| formula | space group | method | B0 [GPa] |
|---|---|---|---|
| ZrLaN2 | No. 166 | r²SCAN+rVV10 | 193 |